Crystal	Case	Theory	Remark	Result
cubic BN (F-43m) with a 3.12% Be fraction on the B sublattice (2.7×10²¹ cm⁻³)	without spin-orbit coupling, periodic arrangement of neutral dopant atoms, undoped bulk r2SCAN cell dimensions	r2SCAN	the same calculation in HSE06 missed its lab check	rigid-band m*_opt of the dopant-free host at matched hole concentration 0.725 m_e; ħω_p (unscreened, undoped host in the RBA, equal hole density) 2.25 eV
HfS2(P-3m1):N_S 5.56%, 1.7×10²¹ cm⁻³	bulk layered compound, periodic impurities in the neutral charge state, lattice vectors from r2SCAN+rVV10 before doping, SOC off	TASK on r2SCAN+rVV10 geometries	the same calculation in HSE06 missed its lab check	rigid-band m*_opt of the dopant-free host at matched hole concentration 0.954 m_e; ħω_p (unscreened, undoped host in the RBA, equal hole density) 1.55 eV
InAlP2 (P-4m2) containing 1.4×10²¹ Mg atoms/cm³ in place of 12.5% of the Al atoms	ordered alloy, neutral dopants in a periodic supercell, undoped r2SCAN lattice parameters, without SOC	TASK on r2SCAN geometries	the same calculation in HSE06 missed its lab check	rigid-band m*_opt of the dopant-free host at matched hole concentration 0.676 m_e; ħω_p (unscreened, undoped host in the RBA, equal hole density) 1.67 eV
BP (space group F-43m) doped with Si to 2.7×10²¹ cm⁻³ (6.25% substitution of P)	without spin-orbit coupling, periodic arrangement of neutral dopant atoms, undoped bulk r2SCAN cell dimensions	TASK on r2SCAN geometries	the same calculation in HSE06 missed its lab check	rigid-band m*_opt of the dopant-free host at matched hole concentration 0.403 m_e; ħω_p (unscreened, undoped host in the RBA, equal hole density) 3.03 eV
F-43m BP host with beryllium incorporated at 1.56% of the boron lattice positions (6.7×10²⁰ cm⁻³)	without spin-orbit coupling, periodic arrangement of neutral dopant atoms, undoped bulk r2SCAN cell dimensions	HSE06 on r2SCAN geometries	this method missed its lab check	rigid-band m*_opt of the dopant-free host at matched hole concentration 0.398 m_e; ħω_p (unscreened, undoped host in the RBA, equal hole density) 1.52 eV
anatase TiO2:F (I41/amd) with F_O on 0.781% of O sites, 4.6×10²⁰ cm⁻³	without spin-orbit coupling, periodic arrangement of neutral dopant atoms, undoped bulk r2SCAN cell dimensions	TASK on r2SCAN geometries	the same calculation in HSE06 missed its lab check	electron optical mass (pristine host, rigid-band model, same carrier concentration) 0.811 m_e; unscreened plasma energy of the undoped host in the rigid-band approximation at the same electron concentration 0.881 eV
2H-phase MoS2 (P63/mmc) with 3.12% Nb-for-Mo substitution (dopant concentration 5.8×10²⁰ cm⁻³)	bulk layered compound, periodic impurities in the neutral charge state, lattice vectors from r2SCAN+rVV10 before doping, SOC off	HSE06 on r2SCAN+rVV10 geometries	this method missed its lab check	rigid-band m*_opt of the dopant-free host at matched hole concentration 0.790 m_e; ħω_p (unscreened, undoped host in the RBA, equal hole density) 1.00 eV
Si-site P-doped Si3Ge (P-4m2, P/(P+Si) = 1.04%, N_P = 3.8×10²⁰ cm⁻³)	ordered alloy, periodic neutral doping, site next to 4 Si atoms, host r2SCAN lattice (no dopant-induced strain), site symmetry -42m, without spin-orbit coupling	LAK on r2SCAN geometries	the same calculation in HSE06 missed its lab check; another form is close in energy, and other methods may prefer it	electron optical mass (pristine host, rigid-band model, same carrier concentration) 0.440 m_e; unscreened plasma energy of the undoped host in the rigid-band approximation at the same electron concentration 1.09 eV
cubic BN (F-43m) with Se on 1.56% of the N sites (1.3×10²¹ cm⁻³)	periodic array of neutral dopants, at the undoped r2SCAN lattice, no spin-orbit coupling	HSE06 on r2SCAN geometries	this method missed its lab check	electron optical mass (pristine host, rigid-band model, same carrier concentration) 0.407 m_e; unscreened plasma energy of the undoped host in the rigid-band approximation at the same electron concentration 2.12 eV
InAlP2 (space group P-4m2) in which Mg replaces 3.12% of the Al atoms (3.4×10²⁰ cm⁻³)	ordered alloy, neutral dopants in a periodic supercell, undoped r2SCAN lattice parameters, without SOC	TASK on r2SCAN geometries	the same calculation in HSE06 missed its lab check	rigid-band m*_opt of the dopant-free host at matched hole concentration 0.580 m_e; ħω_p (unscreened, undoped host in the RBA, equal hole density) 0.899 eV
2H-WS2 (P63/mmc) with Sb on 2.08% of the S sites (7.7×10²⁰ cm⁻³)	bulk layered crystal, periodic array of neutral dopants, at the undoped r2SCAN+rVV10 lattice, no spin-orbit coupling	r2SCAN on r2SCAN+rVV10 geometries	the same calculation in HSE06 missed its lab check	rigid-band m*_opt of the dopant-free host at matched hole concentration 0.791 m_e; ħω_p (unscreened, undoped host in the RBA, equal hole density) 1.16 eV
AlSb (space group F-43m) doped with Si to 1.1×10²¹ cm⁻³ (6.25% substitution of Sb)	neutral dopants in a periodic supercell, lattice constants fixed at the undoped r2SCAN+rVV10 values, without SOC	HSE06 on r2SCAN geometries	this method missed its lab check	rigid-band m*_opt of the dopant-free host at matched hole concentration 0.437 m_e; ħω_p (unscreened, undoped host in the RBA, equal hole density) 1.84 eV